HISS run on N on O's site with added H near the interface of amorphous SiO2 on amorphous InGaZnO4 (model 2), at a depth of 1.5 Å in amorphous InGaZnO4 from interface 1 (remark: one site in one model; shallow levels aren't counted; the passivant doesn't stay bonded at the defect; a nearby site is lower; a lower state of another sort isn't counted; includes a wider rearrangement of the stack; its depth differs with its charge) finished: stable charge state at the a-InGaZnO4 VBM = 4 e, charge state of lowest formation energy at the conduction band minimum of amorphous InGaZnO4 = 0.00 e
HISS run on Fe_Ga near the a-Al2O3/a-InGaZnO4 interface, at a depth of 2.3 Å in amorphous InGaZnO4 from interface 1 (remark: one site in one model; shallow levels aren't counted) finished: stable charge state at the a-InGaZnO4 VBM = 2 e, charge state of lowest formation energy at the conduction band minimum of amorphous InGaZnO4 = 0.00 e